Compound & Space group & Case & Functional & Remark & Result \\
\hline
TiTa2Ge3Si3 & C2 & (001) surface, 13.3 Å film & DFT-r2SCAN & - & mean distance to the nearest neighbour 2.595 Å; distance between the film's outermost nuclei 11.48 Å; shortest distance between two atoms 2.529 Å \\
Ti$_{4}$In & - & (010) slab, about 8 Å thick ({001} on the underlying tetragonal axes), with Al for the outermost In & DFT-PBEsol & - & mean distance to the nearest neighbour 2.747 Å; height between the outermost atoms 5.593 Å; distance from a replaced site to the nearest atom of the rest of the film 2.752 Å \\
Ca$_{4}$AlSn$_{3}$(101) surface & I4/mcm, #140 & 5.3 Å film & DFT-r2SCAN & - & mean distance to the nearest neighbour 2.997 Å; distance between the film's outermost nuclei 4.403 Å; shortest distance between two atoms 2.731 Å \\
Co2Si3 & P-3m1 & (0001) surface, 18.5 Å film & DFT-r2SCAN & - & mean distance to the nearest neighbour 2.273 Å; distance between the film's outermost nuclei 17.13 Å; shortest distance between two atoms 2.216 Å \\
LuAlO3 & Pnma & (001) surface, 7.6 Å film & DFT-r2SCAN & - & mean distance to the nearest neighbour 1.933 Å; distance between the film's outermost nuclei 6.869 Å; shortest distance between two atoms 1.828 Å \\
IrBi2 & C2/m & (001) surface, 5.8 Å film & DFT-PBEsol & doubtful: the cells may differ in a second way, such as a distortion that only some of them made, so their differences needn't come from the stated change & mean distance to the nearest neighbour 2.694 Å; distance between the film's outermost nuclei 3.710 Å; shortest distance between two atoms 2.691 Å \\
CrAsSe & P213 & (001) surface, 9.0 Å film & DFT-PBEsol & - & mean distance to the nearest neighbour 2.434 Å; distance between the film's outermost nuclei 7.388 Å; shortest distance between two atoms 2.408 Å \\
Ti$_{5}$In(10-10) surface & P-62m, #189 & 8.7 Å film & DFT-r2SCAN & - & mean distance to the nearest neighbour 2.769 Å; distance between the film's outermost nuclei 7.034 Å; shortest distance between two atoms 2.726 Å \\
MgGa(11-20) surface & P-6m2, #187 & 6.3 Å film & DFT-r2SCAN & - & mean distance to the nearest neighbour 2.759 Å; distance between the film's outermost nuclei 4.613 Å; shortest distance between two atoms 2.726 Å \\
Cd2Zn3Se2Te3 & Cm & (010) surface, 8.6 Å film & DFT-HSE06 & - & mean distance to the nearest neighbour 2.544 Å; distance between the film's outermost nuclei 7.055 Å; shortest distance between two atoms 2.404 Å \\
Zr$_{2}$Sn$_{3}$Se$_{10}$ & C2/m, #12 & 2D slab, 2 layers & HSE06+D3 & - & mean distance to the nearest neighbour 2.669 Å; height between the outermost atoms 9.672 Å; mean spacing of the layers 6.385 Å \\
Pb$_{6}$STe$_{5}$(10-10) surface & P-3m1, #164 & 11.7 Å film & DFT-HSE06 & - & mean distance to the nearest neighbour 3.023 Å; distance between the film's outermost nuclei 10.74 Å; shortest distance between two atoms 2.785 Å \\